crystal  space group  case  theory  remark  maximum zone-center phonon frequency (no LO-TO splitting) [cm⁻¹]
ZrHfS3Se  Pm, no. 6  +2% uniaxial strain along [001], other dimensions held  PET-OMat-S+D3(BJ) (machine-learned potential)  without LO-TO splitting  314